Computed values

* Ti2MoS2Se4 (space group P3m1): r2SCAN+rVV10 density 4.931 g/cm³, mean NN distance 2.511 Å, a-axis lattice constant 3.368 Å, lattice parameter c 19.60 Å, mean Ti-site bond distance (CN = 6) 2.539 Å
* Ce4Pt3AuIn2 (space group Amm2, orthorhombic): GGA-PBEsol density 11.53 g/cm³, mean NN distance 2.885 Å, a-axis lattice constant 3.735 Å, lattice parameter b 10.98 Å, lattice parameter c 11.04 Å, mean Au-site bond distance (CN = 9) 3.019 Å
* NaCdF3 (space group Pm-3m, cubic): HSE06 hybrid DFT density 3.771 g/cm³, mean NN distance 2.378 Å, a-axis lattice constant 4.392 Å, mean Na-site bond distance (CN = 12) 3.106 Å
* Ni7AlGe2 (space group I4/mmm): r2SCAN meta-GGA density 7.898 g/cm³, mean NN distance 2.357 Å, a-axis lattice constant 3.688 Å, lattice parameter c 18.03 Å, average distance from the Ni site to the atoms in its nearest-neighbour shell 2.534 Å
* Tl2Bi2Se5 (space group P-3m1, trigonal): r2SCAN+rVV10 density 8.040 g/cm³, mean NN distance 2.933 Å, a-axis lattice constant 4.213 Å, lattice parameter c 16.42 Å, mean Tl-site bond distance (CN = 6) 2.992 Å
* HfTiW2Si4 (space group Pmmm, orthorhombic): r2SCAN meta-GGA density 9.799 g/cm³, mean NN distance 2.567 Å, a-axis lattice constant 3.380 Å, lattice parameter b 4.516 Å, lattice parameter c 7.842 Å, mean W-site bond distance (CN = 12) 2.800 Å
* Ba2CaRuSe6 (space group I4/m, tetragonal): r2SCAN meta-GGA density 5.340 g/cm³, mean NN distance 2.737 Å, a-axis lattice constant 6.768 Å, lattice parameter c 12.08 Å, average distance from the Se site to the atoms in its nearest-neighbour shell 2.587 Å
* TaAu3 (space group I4/mmm): r2SCAN meta-GGA density 18.58 g/cm³, mean NN distance 2.845 Å, a-axis lattice constant 4.305 Å, lattice parameter c 7.443 Å, mean Au-site bond distance (CN = 12) 2.912 Å
* CaRhFeP2 (space group I-4m2, tetragonal): GGA-PBEsol density 5.935 g/cm³, mean NN distance 2.429 Å, a-axis lattice constant 3.885 Å, lattice parameter c 9.666 Å, mean Rh-site bond distance (CN = 4) 2.285 Å
* Co2TaAl (space group P4/mmm, tetragonal): r2SCAN meta-GGA density 10.76 g/cm³, mean NN distance 2.503 Å, a-axis lattice constant 2.783 Å, lattice parameter c 6.491 Å, mean Co-site bond distance (CN = 14) 2.718 Å
* Fe2CoNi3 (space group P2/m, monoclinic): r2SCAN meta-GGA density 8.714 g/cm³, mean NN distance 2.473 Å, a-axis lattice constant 4.333 Å, lattice parameter b 2.489 Å, lattice parameter c 6.126 Å, lattice parameter β (conventional cell) 90.07 deg
* Y5Pt4 (space group C2/m, monoclinic): r2SCAN meta-GGA density 9.380 g/cm³, mean NN distance 2.881 Å, a-axis lattice constant 10.43 Å, lattice parameter b 3.784 Å, lattice parameter c 11.38 Å, lattice parameter β (conventional cell) 105.2 deg